DFT results

Formula & Symmetry & Method & Remark & Result & experimental value \\
\hline
KY2Ti2O5S2 & P4/mmm & r²SCAN & - & Drude plasma frequency 1.36 eV; root-mean-square Fermi velocity 2.47 ×10⁵ m/s; interconnect figure of merit ρλ 66.8 ×10⁻¹⁶ Ω m²; min. plasma freq. 0.02 eV; maximum Drude plasma frequency 1.67 eV; resistivity scaling figure of merit ρλ for the best axis 44.5 ×10⁻¹⁶ Ω m² & - \\
Sc$_5$As$_4$Se & I4/m & r²SCAN & - & 16 component of the elastic stiffness tensor in Voigt notation 16.3 GPa & - \\
rubidium dysprosium actinium selenide Rb$_2$DyAcSe$_4$ & P2/m & r²SCAN+rVV10 shifted to the HSE06 gap & 4f levels left out & threshold energy for direct absorption of 1 per micrometer 3.23 eV; calculated absorption edge offset above E$_g$ 0.31 eV; threshold energy for direct absorption of 10 per micrometer 3.54 eV; α$_{direct}$ at λ = 589 nm 0.00 per μm; ideal PCE at 0.5 μm absorber thickness (direct transitions only) 2.5 % & - \\
actinium magnesium technetium oxide Ac$_3$Mg$_2$TcO$_9$ & P$\bar{3}$m1 & r²SCAN & - & saturation magnetization 0.12 T; spin polarisation at the Fermi level 100 % & - \\
Ni12AlSn3 & P4/mmm & r²SCAN & - & average atomic basin volume of nickel from Bader analysis 12.1 Å³; average atomic basin volume of aluminum from Bader analysis 5.3 Å³; average atomic basin volume of tin from Bader analysis 14.6 Å³ & - \\
cesium calcium plutonium chloride Cs$_2$CaPuCl$_6$ & Fm$\bar{3}$m & r²SCAN+rVV10 & - & electron effective mass for density of states calculations 0.56 m₀; electron effective density of states (Nc) at 300 K 1.1e+19 cm^-3; energy difference from the first conduction band to the next with the same spin 0.00 eV; exchange splitting between the conduction band minima of the two spin channels 0.12 eV; m$_h$* 41 m₀; hole density-of-states effective mass 22 m₀ & - \\
tantalum niobium selenide TaNbSe$_4$ & P$\bar{6}$m2 & r²SCAN+rVV10 & - & net magnetization 0.28 μB/atom & - \\
KBaPSe$_4$ & Pnma & r²SCAN+rVV10 & - & calculated smallest direct band-gap energy E$_g$,dir 1.44 eV & - \\
scheelite-type ScVO4 & I41/a & r²SCAN & - & nearest-neighbour bond length d(V–O) 1.73 Å; nearest-neighbour bond length d(Sc–O) 2.19 Å & - \\
CaPb$_2$TeO$_6$ & P2$_1$/c & r²SCAN shifted to the HSE06 gap & - & threshold energy for direct absorption of 1 per micrometer 4.35 eV; calculated absorption edge offset above E$_g$ 0.00 eV; threshold energy for direct absorption of 10 per micrometer 4.57 eV; α$_{direct}$ at λ = 589 nm 0.00 per μm; ideal PCE at 0.5 μm absorber thickness (direct transitions only) 0.0 % & - \\
Rb$_2$GeI$_2$Cl$_2$ & I4/mmm & r²SCAN+rVV10 shifted to the HSE06 gap & - & refractive index for 589 nm light polarised normal to the c axis 2.75; refractive index n$_c$ at 589 nm 2.30 & - \\
lithium niobium oxide LiNbO$_3$ & P4mm & HSE06 & - & calculated bandgap energy 3.44 eV & LiNbO3 (R3c): optical gap 3.7 eV (298 K) \\
Pt-Au-Ga compound PtAu$_2$Ga$_6$ & Immm & r²SCAN & - & unscreened Drude plasma energy 7.44 eV; smallest eigenvalue of the unscreened plasma frequency tensor 7.31 eV; lowest plasmon energy 14.85 eV; plasmonic FOM (−Re ε/Im ε) at 633 nm 0.85; solar absorptance at zero transmittance 26 %; daylight transmission at 10 nm thickness 31 % & - \\
Mn-Fe-Ni-Al compound MnFeNiAl & F$\bar{4}$3m & r²SCAN & - & number of electrons in occupied 3p states per Al atom 2.7; occupied Al 3p band centre relative to E$_F$ -3.60 eV & - \\
cesium praseodymium mercury selenide CsPrHgSe$_3$ & Cmcm & r²SCAN+rVV10 & - & nearest-neighbour bond length d(Hg–Se) 2.61 Å; nearest-neighbour bond length d(Pr–Se) 3.00 Å; nearest-neighbour bond length d(Cs–Se) 3.59 Å & - \\
BiMg$_2$O$_2$(PO$_4$) & Pnma & r²SCAN shifted to the HSE06 gap + SOC & - & refractive index n$_a$ at 589 nm 1.83; b-axis refractive index at 589 nm 1.93; refractive index n$_c$ at 589 nm 1.89 & - \\